{"compound": "amorphous GaZnO_x (Ga/Zn = 5/1)", "system": "Zn atom (bonded to 4 O; to 6 O without the defect; 2.69 Å from the defect) at an O vacancy (charge 0; the missing O was bonded to 3 Ga and 1 Zn; nearest metals Ga at 1.6 Å, Ga at 1.8 Å, Ga at 2.1 Å, Zn at 2.7 Å and Ga at 3.5 Å)", "method": "HSE06 on r²SCAN geometries", "remark": "such values missed their lab check; a learned potential made the glass", "⁶⁷Zn quadrupolar coupling constant C_Q [MHz]": -19.3}
{"compound": "adsorbate-free Al(111) surface", "system": "ordered monolayer of the phosphonic acid C11H26NO3P (R-PO(OH)2 → RPO3H* + ½ H2, R = 11-aminoundecyl)", "method": "r²SCAN+rVV10 on rev-vdW-DF2 geometries", "remark": "not checked against measurements; a thicker slab binds a little more weakly; a small difference, which magnifies errors", "reaction energy per additional molecule as coverage goes from 3.63 to 4.15 nm⁻² (negative if favourable) [eV]": -3.5, "reaction energy per additional molecule as coverage goes from 4.15 to 4.84 nm⁻² (negative if favourable) [eV]": -3.5}
{"compound": "atomic H adsorbed on Si-terminated CoSi2(111) precovered with 6.1 H per nm²", "system": "1.49 nm² cell", "method": "RPBE//rev-vdW-DF2", "remark": "the same calculation in rev-vdW-DF2 missed its lab check on clean surfaces", "formation energy w.r.t. H2 gas [eV]": -0.17}
{"compound": "Br-for-OH exchanged AlN(10-10) at 2.2 per nm², with one OH on each top Al and one H on each top N before the exchange", "system": "reaction OH(surface) + HBr(g) → Br(surface) + H2O(g), 0.93 nm² cell", "method": "RPBE//r²SCAN+rVV10", "remark": "not checked against measurements; the starting surface has a lower form", "coverage-averaged reaction energy, 0 → this coverage [eV]": -0.01, "mean reaction energy between 1.1 nm⁻² and this coverage [eV]": 0.03}
{"compound": "dissociation of adsorbed CH3CH(CH3)OH into adsorbed CH3CH(CH2)OH and H on Cl-precovered Mo(110) (8.0 Cl atoms per nm²)", "system": "1.12 nm² cell", "method": "harmonic transition-state theory on optB88-vdW//rev-vdW-DF2", "remark": "the same calculation in rev-vdW-DF2 missed its lab check on clean surfaces' barriers; the barrier may be too high, as the path starts above the reactants' lowest state; the layer rearranges into a higher form than its reference, and a lower one may exist; may be too fast, as any rise to the separated fragments isn't counted", "log10 of the reactive uptake coefficient at 300 °C, excluding site blocking by the layer": -14.7}
{"compound": "the reactant complex of the gas-phase ligand exchange TaH3Br2 + BH3 → TaH4Br + BH2Br", "system": "singlet", "method": "ωB97M-V//ωB97X-D3(BJ)", "remark": "not checked against measurements", "enthalpy minus the summed enthalpies of the isolated reactants, all at 298 K [kJ/mol]": -196.7}
{"compound": "orthorhombic ZnMgO2", "space_group": "Pmc21", "system": "point defect Er(Zn), an ordered alloy, with the pure elements as reservoirs", "method": "HSE06", "remark": "the guest's 4f shell is frozen; not checked against measurements", "formation energy for EF in the middle of the band gap [eV]": -4.45, "thermodynamically stable charge state at EF = E_VBM + Eg/2 [e]": 1, "formation energy E_f of the defect with charge +1 for a Fermi level at the top of the valence band [eV]": -6.38}
{"compound": "near-interface Ga_Si in an a-SiO2/a-InGaZnO4 stack", "system": "1.8 Å into the amorphous SiO2 from interface 2, at a site bonded to 4 O", "method": "HSE06", "remark": "one site in one model; this method missed its lab check", "isotropic HFCC (17O) of the atom with the largest spin population, charge state 0 [MHz]": -61.5}
{"compound": "gas-phase ion-pair formation e⁻ + GeH(NMe2) → GeH⁻ + NMe2⁺ (rearranged) + e⁻", "method": "CCSD(T)//ωB97X-D3(BJ)", "remark": "not checked against measurements", "thermochemical threshold at 0 K [eV]": 7.98}
{"compound": "Co thermal ALD process Co(CH2CHCH2)(CO)3/O2/CH3OH on Co(0001)", "system": "doses: 10 Pa for 2 s then 100 Pa for 10 s then 100 Pa for 10 s, with 5 s purges", "method": "a mean-field microkinetic model on rev-vdW-DF2 (worse than guessing on published processes)", "remark": "this model missed its lab check; may miss an oxide, with no Hubbard U; the model has no sink for the precursor's carbon, so any that stays limits growth; no sign that the precursor is stable; saturation is unsure, as dense layers rebuild the surface; rests on which adsorbates are assumed to crowd each other; the precursor may go on decomposing, so the real window may end far lower; the film may be impure", "highest temperature of the ALD window, scanned from 50 to 400 °C [°C]": 400}
{"compound": "hydroxylated monoclinic HfO2 (001) facet with 7.6 μ-OH groups per nm²", "system": "surface O atom (bonded to H and 2 Hf, and to Al of the adsorbate; 0.1 Å above the adsorbate-free surface's top heavy atom; one of 2 alike) beside reacted AlCl3 (split into AlCl2 (on Hf and O) and Cl (on Hf)), coverage 0.95 per nm²", "method": "PBEsol ΔSCF on r²SCAN+rVV10 geometries", "remark": "its lab check passed, but had no case like this; other products may be lower", "O 1s core ionization energy (relative to the vacuum level of the surface with no adsorbate, calibrated using one experimental peak) [eV]": 537.42, "XPS chemical shift of O 1s from the substrate component [eV]": 2.02}
{"compound": "amorphous In-Ga-Zn oxide (In:Ga:Zn = 3:1:1)", "system": "O atom (bonded to 2 In, 1 Ga and 1 Zn; 2.76 Å from the defect) at interstitial H (charge -1; as H on metal; nearest metals Zn at 1.7 Å, In at 1.8 Å, Zn at 2.8 Å, Ga at 3.1 Å and In at 3.2 Å)", "method": "r²SCAN", "remark": "not checked against measurements; a learned potential made the glass; usually not the lowest form at this charge; without the cell's charged background, about 0.2 eV higher per unit of positive charge; with the core hole its sign may differ", "initial-state O 1s core-level shift (CLS) from the mean O binding energy in the defect-free film [eV]": 0.42, "initial-state contribution to the O 1s binding energy shift, referenced to the same atom with no defect present [eV]": 0.17}
{"compound": "Sn→Ru substitution (Sn in place of Ru) at the Σ3 (111)[1-10] symmetric tilt GB in CsCl-structure RuAl", "system": "one solute atom per 0.62 nm²", "method": "r²SCAN", "remark": "not checked against measurements; a lower, rearranged form isn't counted; may depend strongly on the coverage; the fracture surfaces are metastable", "solute-induced change in the work of separation per solute atom in the Rice-Wang model, lowest-energy site on either fracture surface (negative = embrittling) [eV]": -3.20, "ΔW_sep per unit area with the solute on its preferred fracture surface, at the most stable site [J m⁻²]": -0.83, "FS segregation energy of the solute from a substitutional site in bulk RuAl, minimum-energy site on either fracture surface (negative = bound) [eV]": -3.23}
{"compound": "SiHBr2* → SiBr2* + H* on the Si-terminated Mo5Si3(110) surface", "method": "optB88-vdW//rev-vdW-DF2", "remark": "the same calculation in rev-vdW-DF2 missed its lab check", "activation barrier relative to the adsorbed reactant [eV]": 0.69}
{"compound": "amorphous InZnO_x (In/Zn = 1/2)", "system": "O atom (bonded to 2 In and 2 Zn; to 1 In and 3 Zn without the defect; 3.75 Å from the defect) at interstitial H (charge -1; as a hydroxyl; nearest metals Zn at 2.5 Å, Zn at 2.5 Å, In at 2.7 Å, In at 2.9 Å and Zn at 3.0 Å)", "method": "LAK on r²SCAN geometries", "remark": "such values missed their lab check; a learned potential made the glass; it may ionize in a larger cell; metals trap two of the electrons, and in HSE06 such forms are almost never as stable as charge +1; includes a lasting rearrangement of the glass", "¹⁷O NMR quadrupolar coupling parameter C_Q [MHz]": 3.43}
{"compound": "polar orthorhombic (Pca21) HfO2 with Sc on 6.25% of the cation sites and compensating vacancies on 1.56% of the O sites", "system": "clamped to the polar phase's (001) plane at +1% biaxial strain, in its own lowest orientation, one quasi-random Hf30Sc2O63 cell", "method": "HSE06 on r²SCAN+rVV10 geometries", "remark": "not checked against measurements", "total energy relative to the ferroelectric orthorhombic (Pca2_1) film [meV per formula unit]": -3.1}